* Ge2As2Se5 (P-3m1, #164): optB86b-vdW volume 22.8 Å^3/atom
* In2SrCl4 (I-42d, #122): PBE0 bandgap calculated with the PBE0 hybrid functional 4.44 eV
* IrReB4 (P-6m2, #187): r2SCAN volume 9.2 Å^3/atom
* Y2Rh3Si (P63/mmc): r²SCAN+rVV10 volume 17.0 Å^3/atom
* PrPd2In (P63/mmc): r²SCAN+rVV10 largest plasma energy ħω_p along any direction 5.21 eV, plasma frequency anisotropy (ωp,max − ωp,min) 1.36 eV
* HgMg2Ca2 (I4/mmm, #139): r2SCAN solar absorption efficiency of a flat surface 24 %, plasmonic quality factor −ε1/ε2 at 532 nm 2.04, reflectance R at λ = 532 nm 79 %, daylight transmittance at a film thickness of 10 nm 39 %, reflectance difference between polarizations at 532 nm 6 points
* t-SnBaF4: r²SCAN+rVV10 VB1–VB2 splitting at the VBM 0.89 eV, minimum energy separation to the next conduction band for states near the CBM 0.00 eV, smallest separation ΔE_min to the next band for near-edge hole states 0.19 eV, averaged effective mass of the heavier carrier type (electron or hole) 2.51 m_e, average effective mass m* of the heavier charge carrier relative to that of the lighter one 3.80
* VPbO4 (P-3, #147): r2SCAN volume 16.1 Å^3/atom